Simulation summary

orthorhombic Bi1 Br1 Cd1 Se2 [Pnma, no. 62] by r²SCAN+rVV10 -> average on-site harmonic force constant for bismuth 96 N/m, average on-site harmonic force constant for cadmium 66 N/m, average on-site harmonic force constant for selenium 98 N/m, average on-site harmonic force constant for bromine 47 N/m
orthorhombic Co1 Cs1 Ho1 Se3 [Cmcm, no. 63] by r²SCAN+rVV10 -> average on-site harmonic force constant for cesium 30 N/m, average on-site harmonic force constant for holmium 122 N/m, average on-site harmonic force constant for cobalt 119 N/m, average on-site harmonic force constant for selenium 105 N/m
orthorhombic As1 B1 Ba3 S7 [Pnma, no. 62] by r²SCAN+rVV10 -> average on-site harmonic force constant for barium 61 N/m, average on-site harmonic force constant for boron 291 N/m, average on-site harmonic force constant for arsenic 342 N/m, average on-site harmonic force constant for sulfur 132 N/m
orthorhombic Ga [Cmce, no. 64] by r2SCAN -> average on-site harmonic force constant for gallium 87 N/m